Computed values

- BaAu$_{2}$AsSe$_{4}$ in I222: r2SCAN+rVV10 modulus of elasticity in shear 5.9 GPa, E-modulus 16.8 GPa, ν 0.41, crystal density 6.94 g/cm3, bulk modulus B 32.6 GPa, universal anisotropy index A^U 12
- V3Mo2Al in P4/mmm: r²SCAN modulus of elasticity in shear 85.7 GPa, E-modulus 222 GPa, ν 0.29, crystal density 7.11 g/cm3, bulk modulus B 176 GPa, universal anisotropy index A^U 0.23
- ordered V$_{2}$W$_{0.5}$Mo$_{0.5}$ in F$\bar{4}$3m: r²SCAN modulus of elasticity in shear 91.4 GPa, E-modulus 243 GPa, ν 0.33, crystal density 9.49 g/cm3, bulk modulus B 237 GPa, universal anisotropy index A^U 0.01
- Ba$_{2}$YCoO$_{5}$ in P2$_{1}$/c: r2SCAN+U modulus of elasticity in shear 40.0 GPa, E-modulus 104 GPa, ν 0.30, crystal density 5.59 g/cm3, bulk modulus B 82.3 GPa, universal anisotropy index A^U 0.83
- CrOBr in Pmmn: r2SCAN+U+rVV10 modulus of elasticity in shear 33.5 GPa, E-modulus 81.8 GPa, ν 0.22, crystal density 4.71 g/cm3, bulk modulus B 33.8 GPa, universal anisotropy index A^U 5.3
- Ba2AgZn4Ge3 in P-4m2: r²SCAN modulus of elasticity in shear 27.7 GPa, E-modulus 71.9 GPa, ν 0.30, crystal density 6.56 g/cm3, bulk modulus B 59.2 GPa, universal anisotropy index A^U 0.33
- BaCaCuF7 in P21/c: r²SCAN modulus of elasticity in shear 24.5 GPa, E-modulus 64.7 GPa, ν 0.32, crystal density 4.45 g/cm3, bulk modulus B 58.9 GPa, universal anisotropy index A^U 0.84
- MgVB$_{14}$ in Imma: r²SCAN modulus of elasticity in shear 184 GPa, E-modulus 425 GPa, ν 0.15, crystal density 3.04 g/cm3, bulk modulus B 202 GPa, universal anisotropy index A^U 0.16
- LaCo$_{12}$B$_{6}$ in R$\bar{3}$m: r²SCAN modulus of elasticity in shear 121 GPa, E-modulus 304 GPa, ν 0.26, crystal density 7.97 g/cm3, bulk modulus B 209 GPa, universal anisotropy index A^U 0.13
- Zr$_{5}$Ge$_{3}$N in P6$_{3}$/mcm: r²SCAN modulus of elasticity in shear 99.1 GPa, E-modulus 244 GPa, ν 0.23, crystal density 7.29 g/cm3, bulk modulus B 151 GPa, universal anisotropy index A^U 0.05
- Ca$_{2}$MgAu in P4/mmm: r²SCAN modulus of elasticity in shear 17.2 GPa, E-modulus 44.2 GPa, ν 0.29, crystal density 4.61 g/cm3, bulk modulus B 32.7 GPa, universal anisotropy index A^U 1.6
- Ca3SeS2 in P-3m1: r²SCAN modulus of elasticity in shear 40.6 GPa, E-modulus 98.8 GPa, ν 0.22, crystal density 3.03 g/cm3, bulk modulus B 58.0 GPa, universal anisotropy index A^U 0.25